Computed values

CsI2KO6 (#6) by SevenNet-0 (machine-learned potential) (remark: doubtful: the cell and its end members may not have kept one structure) → formation energy referenced to the Pmn21 phases of CsIO3 and KIO3 6.447 meV per atom